DFT results

| Compound | Case | Theory | Remark | Result |
|---|---|---|---|---|
| bare Cu(100) slab | surface Cu atom (bonded to 8 Cu, and to Cl of the adsorbate; 0.1 Å above the adsorbate-free surface's top heavy atom; one of 4 alike) beside adsorbed atomic Cl, coverage 0.99 per nm² | r²SCAN ΔSCF on r²SCAN+rVV10 geometries | - | Cu 2p3/2 binding energy (referenced to the Fermi level, calibrated to one measured line) 932.52 eV; Cu 2p3/2 core-level shift with respect to the substrate line -0.29 eV; Cu 2p3/2 XPS shift due to initial-state effects, measured from the substrate's own peak -0.59 eV; Cu 2p3/2 final-state shift vs. the substrate line 0.30 eV |
| clean Cu$_{2}$O(111) slab | surface Cu atom (bonded to O, and to Cl of the adsorbate; 0.8 Å below the adsorbate-free surface's top heavy atom; one of 2 alike) beside reacted Si2Cl6 (split into Cl4Si2 (on Cu and O) and 2 × Cl (on Cu)), coverage 0.81 per nm² | PBEsol ΔSCF on r²SCAN+rVV10 geometries | its lab check passed, but had no case like this; another termination may be more stable; the surface is metastable, as it has a lower form; its calibration, in a metal, may not carry over; other products may be lower; less sure for a transition metal in a compound | Cu 2p3/2 binding energy (referenced to the vacuum level of the adsorbate-free surface, calibrated to one measured line) 937.50 eV |